monoclinic HfO$_{2}$, N$_{O}$-C$_{O}$ pair, charge +2, spin 1/2, on the O site with 3 Hf at a mean 2.08 Å and the O site with 3 Hf at a mean 2.08 Å, about C1 symmetry, nucleus: Hf with 6 O at 2.03 to 2.21 Å and 1 N at 2.37 Å, 3.5 Å from the atom with the most spin; HSE06 (remark: hardly checked against measurements for such a metal; the orbital term is left out, and may be large; the isotropic part lacks core polarization); isotropic ¹⁷⁷Hf hyperfine coupling a: 6.99 MHz; axial ¹⁷⁷Hf hyperfine coupling b (A∥ = a + 2b): 1.53 MHz